According to r2SCAN, a freestanding 0.61 nm thick membrane with (110) surface orientation, made of cubic Mo<sub>3</sub>Al [Pm-3n, No. 223] (7 atomic layers, Mo termination top and bottom, bulk-truncated d<sub>12</sub>(Mo–Al) = 0.87 Å) (remark: magnetic here, unlike the bulk, perhaps spuriously) has a relaxed interlayer spacing d_1,2 (layers numbered from the top) of 0.551 Å, a relaxed interlayer spacing d_2,3 (layers numbered from the top) of 1.061 Å and a relaxed interlayer spacing d_3,4 (layers numbered from the top) of 0.802 Å. According to PBEsol (partly with r2SCAN force constants) + T-matrix, an arsenic atom occupying an oxygen lattice site (As<sub>O</sub>) in bixbyite indium(III) oxide [Ia-3, No. 206] (q = +3, As displaced from the lattice site on relaxation, similar to a vacancy–interstitial complex) (remark: not checked against measurements; the defect's scattering is probably a little low; a charged defect's resonance can depend on the cell's size) has a lowest resonance frequency of phonon scattering from scattering phase shifts, sharp and broad resonances alike of 1.5 THz. At the ωB97M-V/SMD//B3LYP-D4 level, Si–Si oxidation in Si(OH)<sub>3</sub>–SiH<sub>2</sub>OH (Si cluster model) by CH3COOOH(aq) (microsolvated by 3 additional H2O, c(etchant) = 1 mol/L, oxidation in multiple steps) (remark: this method missed its lab check) shows a ΔE<sub>elec</sub> of the reactant complex vs. separated reactants of -54.3 kJ mol⁻¹, an E<sub>el</sub>(TS1, Si-O formation) − E<sub>el</sub>(separated reactants) of 17.5 kJ mol⁻¹, an electronic energy of the intact-bond intermediate relative to the reactant asymptote of -18.5 kJ mol⁻¹, an electronic energy of the second transition state relative to the separated reactants (Si-O forms, Si-Si breaks and O-O breaks) of 0.3 kJ/mol and an electronic energy of the product complex relative to the isolated reactants of -654.1 kJ mol⁻¹. According to finite-field PBEsol, those unreacted N-H bonds that were held in place (8 per cell) around the step O-H* + SiMe3(NMe2) → O-SiMe3* + HNMe2 on β-Si<sub>3</sub>N<sub>4</sub>(0001) functionalized with OH at 6.0/nm² and NH at 6.0/nm² (1.5 nm² per periodic cell) (remark: not checked against measurements; each bond is taken as a local mode) has a combined infrared band strength of their stretches prior to the step, for polarisation normal to the surface of 105 km/mol. At the PBEsol on HSE06 geometries level, the vacancy–gallium complex (V<sub>O</sub>–Ga<sub>Zr</sub>) in monoclinic zirconium dioxide [P2<sub>1</sub>/c, No. 14] (charge -2, spin 1/2, on the O site with 3 Zr at a mean 2.09 Å, about C1 symmetry, nucleus: Zr with 7 O at 2.04 to 2.27 Å, 3.46 Å from the atom with the most spin) (remark: hardly checked against measurements for such a metal; much of the isotropic part may be the PAW potential's error; the isotropic part is numerically unsure by about 3 MHz; the orbital term is left out, and may be large; the isotropic part lacks core polarization) shows an isotropic component of the ⁹¹Zr hyperfine tensor of -10.3 MHz. At the r2SCAN level, tin diffusion by exchange with a vacancy in orthorhombic dinickel silicide [Pnma, No. 62] (Ni-site species + V_Ni pair, cell setting with b < a < c) (remark: this method missed its lab check; an upper bound) shows an extrinsic diffusion activation energy (fixed vacancy concentration) of 0.89 eV. At the BEEF-vdW on rev-vdW-DF2 geometries level, an ordered monolayer of the carboxylic acid C5H10O2 (R-COOH → RCOO* + H*, R = butyl, H* on a surface anion) on bare RuO2(110) (remark: not checked against measurements; r2SCAN+rVV10's magnetism here may be an artefact; a small difference, which magnifies errors; at one density or more, without spin, though the layer may be magnetic) shows a ΔE<sub>rxn</sub> per additional molecule for a coverage change from 2.55 to 3.40 nm⁻² (exothermic if negative) of -0.8 eV. According to r2SCAN+rVV10 on rescaled r2SCAN geometries, the V_Rh–Ar complex in cubic rhodium aluminide [Pm-3m, No. 221] (Ar adjacent to 8 Al and 6 Rh, E<sub>f</sub>(vacancy) included, reference states: Ar gas for the solute, pure Rh for the removed atom) (remark: not checked against measurements) has a solution energy E<sub>sol</sub> excluding zero-point energy of 9.03 eV and a ZPE-corrected solution energy (ZPE from r2SCAN) of 9.07 eV. At the PBE0-D3(BJ) on r2SCAN+rVV10 geometries level, the reaction Si-O + H2S → Si-SH + H-O of one molecule with one Si-O bond in Si<sub>30</sub>C<sub>10</sub>O<sub>55</sub>H<sub>30</sub> supercell representing OSG (SiCOH) with 1 terminal methyl per 3 Si (one bond selected for low E<sub>TS</sub>, r = 1.62 Å, CN(attacked Si) = 4 O, CN(leaving O) = 2 Si, θ(Si–O–Si) = 122°) (remark: not checked against measurements; the glass is a bond-switching model) shows a pre-reactive complex energy relative to the separated reactants (free molecule and empty glass) of -0.48 eV. According to HSE06 on r2SCAN geometries, a Zn atom (bonded to 4 O; 3.37 Å from the defect) at an O vacancy with one H 2.7 Å away (charge -1; as H on metal; the missing O was bonded to 4 Zn; the metals nearest to the vacant site are Zn at 1.6 Å, Zn at 1.7 Å, Zn at 1.7 Å, Zn at 2.8 Å and Zn at 3.1 Å) in amorphous indium zinc oxide with an atomic In:Zn ratio of 1:5 (remark: such values missed their lab check; a learned potential made the glass; metals trap two of the electrons, and in HSE06 such forms are almost never as stable as charge +1) has a ⁶⁷Zn NQCC (C_Q) of -18.4 MHz. At the HSE06 level, the hydrogen–iron complex (H<sub>i</sub>–Fe<sub>Ga</sub>) in hexagonal gallium nitride (total magnetization (μB): 5 for q = +1, 4 for q = 0, metastable minimum for q = +1) (remark: such values missed their lab check) shows a ΔE<sub>rel</sub> at q = +1, initial geometry q = 0 of 0.67 eV and a ΔE<sub>rel</sub> at q = 0, initial geometry q = +1 of 1.27 eV. At the DD-r2SCAN level, the vacancy–phosphorus complex (V<sub>Si</sub>–P<sub>Ge</sub>) in zinc-blende Si<sub>0.5</sub>Ge<sub>0.5</sub> (chemically ordered alloy, total spin moment of 2 μ_B in the -1 charge state and 1 μ_B in the -2 charge state) (remark: the spin is unsure; such values missed their lab check) shows a luminescence band width at 0 K for capture of a hole by the defect with charge -2 of 0.11 eV. At the HSE06 level, Sn on Hf's site next to interstitial O in monoclinic HfO2 [P21/c] (charge -1, spin 1/2, about C1 symmetry, nucleus: Hf with 8 O at 2.06 to 2.32 Å, 2.1 Å from the atom with the most spin) (remark: this charge is never the stable one; the isotropic part lacks core polarization) shows a smallest-magnitude principal value of the ¹⁷⁷Hf hyperfine tensor of -25.8 MHz, a hafnium-177 hyperfine interaction tensor eigenvalue with the middle absolute value of -26.3 MHz and a ¹⁷⁷Hf A-tensor eigenvalue of largest magnitude of -27.8 MHz. According to LAK on r2SCAN geometries, MgZnO<sub>2</sub>(Pmc21):In_Mg 6.25%, 1.3×10²¹ cm⁻³ (ordered alloy, neutral dopants in a periodic supercell, undoped r2SCAN lattice parameters, without SOC) (remark: not checked against measurements) has a rigid-band Fermi level above the CBM of the pristine host at the same electron density of 1.084 eV and a Fermi-level density of states N(E<sub>F</sub>) for the same number of electrons in rigid host bands of 2.3e+21 per eV per cm³. According to PBEsol on r2SCAN geometries, a cadmium atom occupying a molybdenum lattice site (Cd<sub>Mo</sub>) in cubic trimolybdenum silicide [Pm-3n, No. 223] (Δμ<sub>i</sub> ≤ 0 and vacancy E<sub>f</sub> ≥ 0 as the only bounds on the rich limits, no limits from other compounds) (remark: not checked against measurements) has a Cd impurity formation energy in the Mo-rich limit, referenced to bulk Cd of 3.34 eV and a Cd impurity formation energy in the Si-rich limit, referenced to bulk Cd of 2.85 eV. At the HSE06 on r2SCAN+rVV10 geometries level, Pca2₁ Hf<sub>0.5</sub>Zr<sub>0.5</sub>O<sub>2</sub> with 6.25% Lu on cation sites, compensated by vacancies on 1.56% of O sites ((001)-oriented film at -2% biaxial strain, single Hf<sub>15</sub>Zr<sub>15</sub>Lu<sub>2</sub>O<sub>63</sub> special quasirandom structure, lowest unconstrained polarization-switching path found for 32 formula units) shows a calculated E<sub>gap</sub> (at the transition state) of 5.16 eV. At the HISS level, an O vacancy near the interface of amorphous La2O3 on amorphous SiO2 (4.6 Å into the amorphous SiO2 from interface 2, at a site bonded to 2 Si) (remark: one site in one model; the same calculation in HSE06 missed its lab check) shows a defect effective U parameter centered on charge state -1 of -0.15 eV. At the r2SCAN level, an O atom (bonded to 3 In and 1 Ga; 3.49 Å from the defect) at interstitial H (charge -1; as a hydroxyl; nearest metals Ga at 2.4 Å, In at 2.5 Å, In at 2.7 Å, In at 2.7 Å and In at 2.8 Å) in amorphous indium gallium oxide with an atomic In:Ga ratio of 2:1 (remark: such values missed their lab check; a learned potential made the glass; metals trap two of the electrons, and in HSE06 such forms are almost never as stable as charge +1; the sign means little, as η is near 1) shows an oxygen-17 quadrupolar coupling C_Q of 1.48 MHz and an asymmetry parameter of the nuclear quadrupole interaction of 0.90. At the r2SCAN level, an H atom (of a hydroxyl; nearest O at 1.008 and 1.56 Å; its O has Zn at 1.99 Å (which has 4 O), Zn at 2.00 Å (5 O), Zn at 2.07 Å (5 O)) at interstitial H (charge +1; as a hydroxyl; nearest metals Zn at 2.4 Å, Zn at 2.5 Å, Zn at 2.5 Å, Zn at 2.6 Å and Zn at 2.8 Å) in amorphous gallium zinc oxide with an atomic Ga:Zn ratio of 1:5 (remark: such values missed their lab check, which had only other elements; a learned potential made the glass; includes a lasting rearrangement of the glass) shows a ²H quadrupole coupling constant C_Q of 0.171 MHz and an asymmetry parameter of the nuclear quadrupole interaction of 0.04. According to PBEsol, Si hopping along the Ir/TiN coincidence interface (Ir(111) ∥ TiN(111), Ti-terminated) (coincidence-site match of 16:13 surface cells, θ = 13.9°, TiN strain 0.8%, 0.8%) (remark: the same calculation in r2SCAN missed its lab check; an idealized interface; metastable, as the host can rebuild around the defect) has an E<sub>m</sub>(Si_Ir–V_Ir) along [-101] of 2.13 eV and an E<sub>m</sub>(Si_Ir–V_Ir) along [1-21] of 2.13 eV. According to LC-ωPBE-D3(BJ)/SMD//B3LYP-D4, Ti-O bond breaking by F⁻(aq) in TiO<sub>2</sub> modeled as a Ti(OH)<sub>3</sub>-OTi(OH)<sub>3</sub> cluster (extra explicit waters: 2, etchant: 1 M, path: new group binds to the metal first) (remark: this method missed its lab check; the metal has fewer neighbors than in many solids, so may react far more easily than its film; the metal may hold too few waters; ωB97M-V's barriers on metals are below measured ones; forms with a further bridge, which can be much lower, were left out) has a Gibbs free energy barrier at 25 °C (largest rise from the reactants or any preceding minimum) of 40.9 kJ mol⁻¹ and a decadic logarithm of the Eyring–Polanyi rate per bond in s⁻¹ at 25 °C with etchant at 1 mol dm⁻³ of 5.6. According to PBEsol on HSE06 geometries, the zirconium–carbon complex (Zr<sub>Al</sub>–C<sub>O</sub>) in corundum (aluminum oxide) (charge 0, spin 1/2, about C1 symmetry, nucleus: Al with 5 O at 1.87 to 2.05 Å and 1 C at 1.92 Å, 1.92 Å from the atom with the most spin) has a quadrupole coupling constant C<sub>Q</sub>(²⁷Al) of -12.0 MHz and a net unpaired spin inside the atomic Voronoi polyhedron of 0.006 electrons. At the r2SCAN level, a Si dangling bond (backed by three Si, a centre of the Pb family) with added OH near the interface of SiO<sub>2</sub>/Si<sub>0.75</sub>Ge<sub>0.25</sub>(110) interface with the Si<sub>0.75</sub>Ge<sub>0.25</sub> strained to Si (located in Si<sub>0.75</sub>Ge<sub>0.25</sub>, interface 1 at a distance of 1.0 Å) (remark: one site in one model; its depth differs with its charge; this method missed its lab check) shows a bond length O-H (q = 0) of 0.966 Å, a harmonic O-H stretch wavenumber, charge state 0 of 3729 cm^-1, an anharmonic ν̃(O–H) stretch, charge state 0 of 3536 cm^-1, a harmonic ω(O-D) at charge state 0 of 2715 cm^-1 and an anharmonic O–D stretching-mode wavenumber (q = 0) of 2612 cm^-1. According to r2SCAN+rVV10, the band of the antisymmetric Ru-C stretch of C bonded to O and Ru (one mode per cell) at the reacting site after the step O-H* + RuCpEt(CO)2 → O-Ru(C5H5)(CO)2* + C2H6 on hydroxylated α-cristobalite SiO<sub>2</sub>(101) (single silanols, 4.9 OH/nm²) (1.6 nm² per periodic cell) (remark: such values missed their lab check in r2SCAN+rVV10; the product may have lower forms) has a wave number (harmonic) of 503 cm^-1 and a harmonic band position after H → D exchange of 498 cm^-1.